W3TaSi8 in Cmmm / LDA / DOS within ~0.4 eV of EF 0.208 states/eV per atom
Cd4Sn2STe5 in P3m1, lattice parameters set to Pb4Sn2STe5 values / optB88-vdW / DOS within ~0.4 eV of EF 0.182 states/eV per atom
CaLa3Pt2Si2 (calcium lanthanum platinum silicide) in P1 / BEEF-vdW / DOS within ~0.4 eV of EF 0.785 states/eV per atom
TaSn2Pt2Se10 (tantalum tin platinum selenide) in P-3m1, +1.6% [1-100] uniaxial strain / rVV10 / DOS within ~0.4 eV of EF 0.303 states/eV per atom / strain energy Es 1.750 meV atom⁻¹ / uniaxial stress (+ tensile, − compressive) 1.459 GPa
MnAl12 intermetallic in Im-3 / OFR2 / DOS within ~0.4 eV of EF 0.292 states/eV per atom
C20H16Br4FeS8Se8 in P-1, +1% uniaxial strain along [010] / rVV10 / DOS within ~0.4 eV of EF 0.125 states/eV per atom / spin polarization near the Fermi level -41.83 % / largest on-site spin moment 3.596 μB
HfMn2Ni9 intermetallic in P4/mmm / r2SCAN+rVV10 / DOS within ~0.4 eV of EF 0.591 states/eV per atom / spin polarization near the Fermi level -25.41 % / largest on-site spin moment 3.702 μB
Mn5HgS4Se2 in P3m1 / GGA-PBEsol / DOS within ~0.4 eV of EF 0.411 states/eV per atom / spin polarization near the Fermi level -53.46 % / largest on-site spin moment 4.335 μB
WCoPt2 intermetallic in I4/mmm, antiferromagnetic order between adjacent (101) planes / GGA-PBEsol (remark: doubtful: the average over energy may be far from the value at the Fermi level itself, and can even change the other way) / DOS within ~0.4 eV of EF 1.050 states/eV per atom
TaNbCo4 intermetallic in P-3m1 / HISS / DOS within ~0.4 eV of EF 0.379 states/eV per atom / spin polarization near the Fermi level 14.58 % / largest on-site spin moment 2.169 μB
Fe3PdTe8 (iron palladium telluride) in C2/m / GGA-PBEsol / DOS within ~0.4 eV of EF 0.890 states/eV per atom / spin polarization near the Fermi level -39.10 % / largest on-site spin moment 1.092 μB
Fe5B2Ga in I4/mcm, lattice parameters set to Fe5B2Si values / r²SCAN / DOS within ~0.4 eV of EF 0.530 states/eV per atom / spin polarization near the Fermi level -31.64 % / largest on-site spin moment 2.426 μB
Ga2AlN2Sb in P6_3mc, at p = 1.5 GPa / vdW-DF-cx (remark: doubtful) / DOS within ~0.4 eV of EF 0.192 states/eV per atom
MnGeN2 in R-3m / r²SCAN (remark: not the ground state) / DOS within ~0.4 eV of EF 0.209 states/eV per atom / largest on-site spin moment 2.860 μB [experiment: MnGeN2 (Pna21): ordered moment 3.5 μB (for Mn, 298 K)]
MoCoGe in Pnma, at 6 GPa / mBEEF (remark: doubtful: the average over energy may be far from the value at the Fermi level itself, and can even change the other way) / DOS within ~0.4 eV of EF 0.814 states/eV per atom
MgMoS4 (magnesium molybdenum sulfide) in P2/c / TASK / DOS within ~0.4 eV of EF 0.135 states/eV per atom
AgNi8CuSn2 intermetallic in P3m1 / SCAN+rVV10 / DOS within ~0.4 eV of EF 1.035 states/eV per atom
Ni9PdSn2 in P4/mmm / GGA-PBEsol / DOS within ~0.4 eV of EF 1.249 states/eV per atom / spin polarization near the Fermi level -21.82 % / largest on-site spin moment 0.469 μB
La2Cu2O5 (lanthanum copper oxide) in Pbam, biaxially strained by -1.2% in the (001) plane / GGA-PBEsol / DOS within ~0.4 eV of EF 0.243 states/eV per atom / strain energy Es 2.820 meV atom⁻¹ / mean in-plane stress σ∥ (positive = tensile) -3.237 GPa
TiSnPt10P2 (titanium tin platinum phosphide) in I4/mmm / LDA / DOS within ~0.4 eV of EF 0.547 states/eV per atom
Ba4Sr6PdRh intermetallic in Pmmm / GGA-PBEsol / DOS within ~0.4 eV of EF 1.043 states/eV per atom
Ru2CoNiAl4 in Immm / vdW-DF2 / DOS within ~0.4 eV of EF 0.418 states/eV per atom / relative energy taking the P4/mmm atomic ordering with 100% unlike-species pairs as zero 0.924 meV atom⁻¹
HfZr3Se6Te2 in P3m1 / r2SCAN+D3(BJ) / DOS within ~0.4 eV of EF 0.183 states/eV per atom
Lu2Br5 (lutetium bromide) in P2_1/m, +1.5% [010] uniaxial strain / rev-vdW-DF2 (remark: doubtful: the average over energy may be far from the value at the Fermi level itself, and can even change the other way) / DOS within ~0.4 eV of EF 0.369 states/eV per atom